Simulation summary

elemental silicon (P6₃/mmc, hexagonal), substitutional indium atom occupying the silicon site at the (0001) stacking fault of type I3 (T2), charge -1, relative to its site in the bulk
functional: r2SCAN (VASP)
remark: not checked against measurements
site energy (1.2 Å from the fault's middle, in hexagonal stacking): 0.026 eV
site energy (2.0 Å from the fault's middle, in cubic stacking): 0.067 eV
site energy (4.3 Å from the fault's middle, in cubic stacking): 0.068 eV
site energy (5.1 Å from the fault's middle, in hexagonal stacking): 0.035 eV
site energy (13.8 Å from the fault's middle, in hexagonal stacking): -0.001 eV

carborundum (P6₃mc, hexagonal), substitutional B on the Si site at the (5,3) triple Shockley stacking fault on the (0001) plane, 4H polytype, Zhdanov numbers counted towards the Si face, charge -1, relative to its hexagonal site in the bulk on the polar fault's lower-energy side
functional: HSE06 on r2SCAN geometries (VASP)
remark: not checked against measurements; uncertain by about 0.01 eV from the potential step across the fault
site energy (0.9 Å from the fault's middle towards the anion face, in cubic stacking): 0.112 eV
site energy (1.6 Å from the fault's middle towards the cation face, in hexagonal stacking): 0.064 eV

indium(III) phosphide (F4̄3m, cubic), O replacing P at the coherent twin interface with (111) twin plane, a rotation twin, charge +1, relative to its site in the bulk on the polar fault's lower-energy side
functional: HSE06 on r2SCAN geometries (VASP)
remark: not checked against measurements; uncertain by about 0.005 eV from the potential step across the fault
site energy (1.3 Å from the fault's middle towards the cation face, in hexagonal stacking): -0.031 eV
site energy (2.1 Å from the fault's middle towards the anion face, in cubic stacking): 0.024 eV

germanium (Fd3̄m, cubic), Fe occupying an interstitial site at a (111) extrinsic fault, charge 0, relative to its lowest site in the bulk
functional: r2SCAN (VASP)
remark: not checked against measurements; the reference site may not be converged
site energy (11.5 Å from the fault's middle, beside 6 Ge): 0.149 eV